Crystal	Space group	System	Method	Nearest-neighbour Cr–N distance, charge state +2 [Å]	Cr dopant offset from the lattice site at q = +2 [Å]	Nearest-neighbour Cr–N distance, charge state +1 [Å]	Cr dopant offset from the lattice site at q = +1 [Å]	Nearest-neighbour Cr–N distance, charge state 0 [Å]	Cr dopant offset from the lattice site at q = 0 [Å]
silicon carbodiimide nitride (Si₂CN₄)	Aea2, No. 41	chromium on the carbon site	r2SCAN	1.60	1.15	1.62	1.05	1.66	0.95